Computed values

| Crystal | System | Functional | Remark | Result |
|---|---|---|---|---|
| H_i defect in amorphous In-Ga-Zn oxide, cation ratio In:Ga:Zn = 5:1:3 | 168-atom supercell, sample 1 | HSE06 + transition-state theory with r2SCAN prefactors | a learned potential made the glass; the activation energy is too high, to judge by measurements | activation energy for defect diffusion (charge +1, 100–400 °C) 1.15 eV; log10 of the frequency factor D_0 for diffusion in cm²/s, charge +1, 100–400 °C -1.5 |
| V_O in a-In-Ga-Zn-O (In:Ga:Zn = 4:2:3) | 168-atom supercell, sample 3 | HSE06 + transition-state theory with r2SCAN prefactors | a learned potential made the glass; not checked against measurements; corrected for the glass's own relaxation | activation energy for defect diffusion (charge +2, 100–400 °C) 1.65 eV; log10 of the frequency factor D_0 for diffusion in cm²/s, charge +2, 100–400 °C -0.5 |
| an O vacancy in amorphous In-Ga-Zn oxide (In:Ga:Zn = 1:3:6) | 154-atom sample no. 3 | HSE06 + transition-state theory with r2SCAN prefactors | a learned potential made the glass; not checked against measurements | activation energy for defect diffusion (charge +2, 100–400 °C) 1.52 eV; log10 of the frequency factor D_0 for diffusion in cm²/s, charge +2, 100–400 °C -1.0 |
| H_i in a-In-Ga-O (In:Ga = 1:2) | 180-atom supercell, sample 6 | r2SCAN + transition-state theory | a learned potential made the glass; the activation energy is too high, to judge by measurements | activation energy for defect diffusion (charge +1, 100–400 °C) 1.12 eV; log10 of the frequency factor D_0 for diffusion in cm²/s, charge +1, 100–400 °C -2.0 |
| H_i defect in amorphous In-Ga-Zn oxide, cation ratio In:Ga:Zn = 2:3:1 | 174-atom supercell, sample 3 | HSE06 + transition-state theory with r2SCAN prefactors | a learned potential made the glass; the activation energy is too high, to judge by measurements | activation energy for defect diffusion (charge +1, 100–400 °C) 1.11 eV; log10 of the frequency factor D_0 for diffusion in cm²/s, charge +1, 100–400 °C -1.8 |
| interstitial H in amorphous In-Ga-Zn oxide (In:Ga:Zn = 5:1:6) | 162-atom sample no. 3 | DD-PBE0 + transition-state theory with r2SCAN prefactors | a learned potential made the glass; the activation energy is too high, to judge by measurements | activation energy for defect diffusion (charge +1, 100–400 °C) 1.25 eV; log10 of the frequency factor D_0 for diffusion in cm²/s, charge +1, 100–400 °C -1.2 |
| interstitial H in amorphous Ga2O3 | 180-atom sample no. 1 | HSE06 (relaxed in HSE06) + transition-state theory with r2SCAN prefactors | a learned potential made the glass; the activation energy is too high, to judge by measurements | activation energy for defect diffusion (charge +1, 100–400 °C) 1.45 eV; log10 of the frequency factor D_0 for diffusion in cm²/s, charge +1, 100–400 °C -0.2 |
| H_i in a-Ga-Zn-O (Ga:Zn = 1:2) | 156-atom supercell, sample 7 | HSE06 + transition-state theory with r2SCAN prefactors | a learned potential made the glass; the activation energy is too high, to judge by measurements | activation energy for defect diffusion (charge +1, 100–400 °C) 1.45 eV; log10 of the frequency factor D_0 for diffusion in cm²/s, charge +1, 100–400 °C -1.1 |
| V_O in a-In-Ga-Zn-O (In:Ga:Zn = 2:1:1) | 171-atom supercell, sample 4 | HSE06 + transition-state theory with r2SCAN prefactors | a learned potential made the glass; not checked against measurements; the highest saddle's energy is only estimated; corrected for the glass's own relaxation | activation energy for defect diffusion (charge +2, 100–400 °C) 1.07 eV; log10 of the frequency factor D_0 for diffusion in cm²/s, charge +2, 100–400 °C -1.9 |
| H_i in amorphous InGaZnO4 generated with a cooling rate of 270 K/ps | 168-atom supercell, sample 4 | HSE06 (relaxed in HSE06) + transition-state theory with r2SCAN prefactors | a learned potential made the glass; the activation energy is too high, to judge by measurements; the highest saddle's energy is only estimated | activation energy for defect diffusion (charge +1, 100–400 °C) 1.40 eV; log10 of the frequency factor D_0 for diffusion in cm²/s, charge +1, 100–400 °C -1.9 |
| H_i defect in amorphous In-Ga-Zn oxide, cation ratio In:Ga:Zn = 10:1:1 | 177-atom supercell, sample 7 | DD-PBE0 + transition-state theory with r2SCAN prefactors | a learned potential made the glass; the activation energy is too high, to judge by measurements | activation energy for defect diffusion (charge +1, 100–400 °C) 1.33 eV; log10 of the frequency factor D_0 for diffusion in cm²/s, charge +1, 100–400 °C -0.4 |
| interstitial H in amorphous In-Zn oxide (In:Zn = 1:1) | 162-atom sample no. 1 | HSE06 (relaxed in HSE06) + transition-state theory with r2SCAN prefactors | a learned potential made the glass; the activation energy is too high, to judge by measurements | activation energy for defect diffusion (charge +1, 100–400 °C) 1.11 eV; log10 of the frequency factor D_0 for diffusion in cm²/s, charge +1, 100–400 °C -1.9 |